{"formula": "α-cristobalite SiO2(101) slab with 4.9 single Si–OH groups per square nanometer of surface", "case": "reaction Si-O-H* + SiCl4 → Si-O-SiCl3* + HCl (next cycle's ligand exchange; following O-H* + SiCl4 → O-SiCl3* + HCl and then O-SiCl3* + H2O → O-SiCl2(OH)* + HCl and then O-SiCl2(OH)* + H2O → O-SiCl(OH)2* + HCl and then O-SiCl(OH)2* + H2O → O-Si(OH)3* + HCl; the grafted Si is bonded to one O of the surface), cell area 1.63 nm²", "xc": "transition-state theory on HSE06-D3(BJ)//r²SCAN+rVV10", "remark": "r2SCAN+rVV10 missed its lab check on barriers; a higher saddle may lie on the way", "log10(r/s⁻¹) per free site from the gas at 1 Torr and 100 °C": -3.8, "log10(r/s⁻¹) per free site from the gas at 1 Torr and 200 °C": -2.8, "log10(r/s⁻¹) per free site from the gas at 1 Torr and 300 °C": -2.1, "log10(r/s⁻¹) per free site from the gas at 1 Torr and 400 °C": -1.6, "common logarithm of the rate coefficient in s⁻¹ for reaction from the adsorbed state at T = 100 °C": 0.8, "common logarithm of the rate coefficient in s⁻¹ for reaction from the adsorbed state at T = 200 °C": 3.1}